{"compound": "SnCs2Cl6", "space_group": "I4/mmm", "method": "DFT-LDA", "remark": "doubtful: it includes the strain energy of another functional's geometry", "formation energy [eV per atom]": -1.90}